Simulation summary

[PBEsol] (100)-oriented Ba₂InO₃Br surface (P4/nmm), 6.4 Å slab: surface energy γ = 0.73 J/m2
[HSE06] FeAg₃F₇ (Cmmm) (remark: not the ground state): formation enthalpy = -1.69 eV atom⁻¹
[optB88-vdW] Sr2Ni4SnAs3 (P-4m2), Bi substituting for Sn, 1 in 4: electronic DOS in a window of about ±0.4 eV centered on the Fermi energy = 0.638 states/eV per atom
[MS1] (100)-oriented Mg₂Pd₂In₃ surface (C2/m), 4.6 Å slab: computed electronic band gap = 0.00 eV
[HSE06] Fischer's salt (K₃CoN₆O₁₂), point defect V_N×, 44-atom host supercell, chemical potentials taken from the elemental phases (remark: doubtful: it includes the strain energy of another functional's geometry): ΔEf = 1.08 eV
[PET-OMat-S (machine-learned potential)] Ga₂AlB₂P₅ (Cm): Voigt–Reuss–Hill shear modulus = 68.70 GPa, E_VRH = 168.1 GPa, largest normal-mode wavenumber at the simulation cell's Brillouin-zone center = 685.9 1/cm, enthalpy of mixing ΔH_mix from the Cm end members Ga₂Al₃P₅ and Ga₂B₃P₅ = 49.32 meV/atom, Poisson's ratio (Hill) = 0.223, empirically predicted hardness HV = 10.37 GPa
[r²SCAN+rVV10] Pt3Ni (Pmmm), (110) surface, 8.8 Å film: net magnetic moment μ = 0.54 μB per atom
[rVV10] ordered Ga₀.₅Al₀.₅Se₀.₅S₀.₅ (P3m1): average electron effective mass = 0.17 m₀
[PBEsol] (100)-oriented ErFe₂B₂ surface (I4/mmm), 7.1 Å slab: computed electronic band gap = 0.00 eV
[r²SCAN+D3(BJ)-ATM] Sr₂Pd₅P₂ (P4/mmm), point defect V_Sr× (12-fold site), 36 atoms/cell: electronic DOS in a window of about ±0.4 eV centered on the Fermi energy = 0.419 states/eV per atom
[r2SCAN] (110)-oriented RuPtP surface (F-43m), 3.9 Å slab: electronic DOS in a window of about ±0.2 eV centered on the Fermi energy = 1.184 states/eV per atom
[HSE06] Sr₂TaN₃ (C2/c): computed electronic band gap = 3.53 eV
[r2SCAN] VTi₃C₃N (R3m), point defect v_C× (site 1 of 3), 32-atom host supercell, chemical potentials taken from the elemental phases: ΔEf = 1.33 eV
[HSE06] La₂ScZrAs₄ (P2/m), point defect V_La× (site 2 of 2), 32-atom host supercell, chemical potentials taken from the elemental phases (remark: doubtful: it includes the strain energy of another functional's geometry): ΔEf = 4.83 eV
[PET-OMat-S (machine-learned potential)] Mg₉InSn₂ (P4/mmm), point defect Pb_In, site fraction 1/4: substitutional energy = 0.11 eV
[HSE06] HfSe₃ (hafnium triselenide) (P2₁/m), point defect Ru_Hf, site fraction 1/8: computed largest gap near EF = 0.984 eV, computed energy of the lowest unoccupied state relative to the highest occupied state = 0.984 eV [observed: undoped HfSe3 (ZrSe3 type, P21/m): optical gap 1.02 eV (diffuse reflectance spectroscopy)]